First-principles data

When Zn-site Si with added H close to the a-Al2O3/a-InGaZn4O7 interface (2.6 Å deep in a-InGaZn4O7, measured from interface 1) is calculated with HSE06 hybrid DFT (remark: one site in one model; not checked against measurements), the H dissociation energy to interstitial H 6.9 Å into a-InGaZn4O7, EF at the CBM of a-InGaZn4O7 is -0.53 eV.